crystal  space group  case  method  result
InB2P2As(11-20) surface  P3m1, no. 156  3.5 Å thin film  r2SCAN+SOC  ionisation energy 5.7 eV
Nb7Ru(100) surface  I4/mmm, no. 139  6.9 Å thin film  r2SCAN  density of electronic states g(E) within roughly 0.2 eV on either side of the Fermi level 1.127 states/eV per atom